Simulation summary

Crystal, Symmetry, Case, expt., Theory, Remark, Result
La2W2O9 (lanthanum tungsten oxide), P-1, "La_W, 2i Wyckoff site with reduced coordinates (0.34, 0.35, 0.8)", -, r2SCAN with HSE06 band edges, -, transition level ε(+3/+2) measured from the VBM 0.63 eV
Fe5Al4Si, P4/mmm, -, -, r²SCAN, -, Fe 3d partial density of states at the Fermi level per eV per Fe atom 0.60; Al 3p partial density of states at the Fermi level per eV per Al atom 0.12; Si 3p partial density of states at the Fermi level per eV per Si atom 0.065
Ba-Au-Ga compound BaAu4Ga4, P42/nmc, Au-197 Moessbauer spectrometry, -, r²SCAN, -, quadrupole splitting ΔEQ of Au -1.11 mm/s; EFG Vzz (Au) -10.4 ×10²¹ V/m²; EFG asymmetry parameter η at the Au site 0.20
R-3m Th3N4(01-15) on Pnma Bi2S3(100), -, -, -, r2SCAN+rVV10 with HSE06 band edges, -, conduction-band offset (Th3N4 minus Bi2S3) 2.22 eV
K2PbHgF6 (potassium lead mercury fluoride), P4mm, -, -, r²SCAN, -, EFG Vzz (Hg) 5.89 ×10²¹ V/m²; EFG asymmetry parameter η at the Hg site 0.00; Hg quadrupolar coupling magnitude 55.1 MHz; position of the highest-frequency peak in the mercury NQR spectrum 27.6 MHz
Al2BaSb2O7, R32, "La_Ba, in the growth regime where the defect forms most readily", -, r2SCAN with HSE06 band edges, further charges may be stable, ΔEf(q = +1) with the Fermi energy at the VBM -0.72 eV; ΔEf(q = -1) with the Fermi energy at the VBM 6.50 eV
ZrTiO4 (zirconium titanate), P2/c, "Zr_Ti, in the growth regime where the defect forms most readily", -, r2SCAN with HSE06 band edges, -, defect formation energy at mid-gap 0.68 eV
ZnGeAsP, Cc, -, -, r²SCAN, -, "single-axis rms displacement u_rms (Zn, 0 K) 0.046 angstrom; single-axis rms displacement u_rms (Ge, 0 K) 0.040 angstrom; single-axis rms displacement u_rms (As, 0 K) 0.040 angstrom; single-axis rms displacement u_rms (P, 0 K) 0.047 angstrom"
NaCl-type neptunium nitride, -, -, "saturation moment per atom 0.7 μB (NaCl type, extrapolated to 0 K)", r²SCAN, -, total magnetic moment per atom 1.86 μB per atom
perovskite strontium niobium oxynitride, -, -, -, r2SCAN shifted to the HSE06 gap, -, optical absorption coefficient for vertical transitions at a wavelength of 589 nm 4.5 per μm
wurtzite-stannite CdCu2SiSe4, -, Cr_Cu, -, DD-RSH-CAM, -, transition level ε(+1/0) measured from the VBM 1.42 eV; transition level ε(+1/0) measured down from the CBM 0.71 eV
LiFe2Br8, P-1, -, -, r2SCAN+U+rVV10 shifted to the HSE06 gap, -, long-wavelength refractive index 2.20; high-frequency dielectric constant 4.88; refractive index at 589 nm 2.14; birefringence Δn at long wavelengths 0.487; Δn(589 nm) 0.528; direct absorption onset at α = 1 μm⁻¹ 1.36 eV
BiCuF6 (bismuth copper fluoride), Fm-3m, -, -, r2SCAN+U, -, EFG Vzz (Cu) 0.054 ×10²¹ V/m²; Cu quadrupolar coupling magnitude 0.287 MHz; position of the highest-frequency peak in the copper NQR spectrum 0.144 MHz; EFG Vzz (F) 17.2 ×10²¹ V/m²
YB (yttrium boride), P4/mmm, -, -, r²SCAN, -, average Bader volume of Y 23.1 Å^3; average Bader volume of B 13.9 Å^3
Cr-Ir-Zn compound CrIr2Zn2, I4/mmm, -, -, r²SCAN, -, EFG Vzz (Ir) -1.60 ×10²¹ V/m²; EFG asymmetry parameter η at the Ir site 0.10
molybdenum phosphide (10-10) (P-6m2) on top of PZT 50/50 (100) (I4mm) [perovskite (110)], -, -, -, r2SCAN+rVV10, this method failed a lab check: work of separation, separation work 0.87 J/m²
Mg-Ti-V compound MgTi2V, P4/mmm, -, -, r²SCAN, -, universal anisotropy 2.3
BaRhIrB2 (barium rhodium iridium boride), I-4m2, Ir-193 Moessbauer spectrometry, -, r²SCAN, -, quadrupole splitting ΔEQ of Ir 5.04 mm/s; EFG Vzz (Ir) 32.7 ×10²¹ V/m²; EFG asymmetry parameter η at the Ir site 0.00
CaV2O6 (calcium metavanadate), C2/c, temp. 300 K, -, r²SCAN, -, median lifetime of heat-carrying phonons along the direction of lowest thermal conductivity 3.4 ps
ZrCo12B6 (zirconium cobalt boride), R-3m, -, -, r2SCAN + SOC, -, Zr orbital magnetic moment (spin quantization axis along c) 0.001 Bohr magnetons; Zr orbital magnetic moment (spin quantization axis along a) -0.012 Bohr magnetons
ZrCo (zirconium cobalt), Pnma, -, -, r²SCAN, "The state that began with all its spins parallel has lost its moments, and lies 24 meV per spin above this order in r2SCAN, which is far less than parallel spins do in the model. So its spins don't follow the model, and none of these values can be relied on", paramagnetic Curie–Weiss temperature -221 K; spin wave (SW) bandwidth WSW 237 meV; maximum magnon velocity v_max 61 km s⁻¹
La6RuIr2Br3 (lanthanum ruthenium iridium bromide), C2/m, -, -, r2SCAN+rVV10, -, EFG Vzz (Ir) -20.2 ×10²¹ V/m²; EFG asymmetry parameter η at the Ir site 0.15
ZnSn2O5 (zinc tin oxide), Cmcm, "Sb_Sn, in the growth regime where the defect forms most readily", -, r2SCAN with HSE06 band edges, -, ΔEf(q = 0) with the Fermi energy at the VBM 0.32 eV
CaIr4As12 (calcium iridium arsenide), Im-3, Ir-193 Moessbauer spectrometry, -, r²SCAN, -, quadrupole splitting ΔEQ of Ir -0.13 mm/s; EFG Vzz (Ir) -0.81 ×10²¹ V/m²; EFG asymmetry parameter η at the Ir site 0.00
K6I2Br3, C2/m, -, -, r2SCAN+rVV10, -, energy above the convex hull 43 meV atom⁻¹; E_coh 2.82 eV atom⁻¹; density ρ 2.63 g/cm³; formation energy per atom including spin-orbit coupling -1.645 eV atom⁻¹
UPTe, I4/mmm, -, -, r²SCAN, has imaginary modes; without LO-TO splitting, highest phonon wavenumber at q = 0 (without LO–TO splitting) 325 cm-1
La-Au-In compound La11Au4In9, Cmmm, Au-197 Moessbauer spectrometry, -, r²SCAN, -, quadrupole splitting ΔEQ of Au 3.04 mm/s; EFG Vzz (Au) 28.3 ×10²¹ V/m²; EFG asymmetry parameter η at the Au site 0.28
CaZn3O4 (calcium zinc oxide), Cm, "Zn_i, in the growth regime where the defect forms most readily", -, r2SCAN with HSE06 band edges, further charges may be stable, defect formation energy at mid-gap -0.61 eV
Rb4AuO4 (rubidium gold oxide), I4/m, Au-197 Moessbauer spectrometry, -, r²SCAN, -, quadrupole splitting ΔEQ of Au 0.77 mm/s; EFG Vzz (Au) 7.30 ×10²¹ V/m²; EFG asymmetry parameter η at the Au site 0.00
Cmcm TaB(010) on Fm-3m LaS(100), -, -, -, r2SCAN+rVV10, -, separation work 1.66 J/m²; shortest interfacial contact distance 2.64 angstrom; ΔΦ (TaB relative to LaS) 2.97 eV
Ca2Zr7O16 (calcium zirconium oxide), R-3, "neutral Vac_Zr, 18f site at (0.0, 0.37, 0.89), Zr-rich conditions", -, r²SCAN, -, formation energy without structural relaxation 18.18 eV; change in net magnetisation 2 Bohr magnetons
KCrF3 (potassium chromium trifluoride), P4/mmm, -, -, r2SCAN + SOC, -, Cr orbital magnetic moment (spin quantization axis along a) -0.010 Bohr magnetons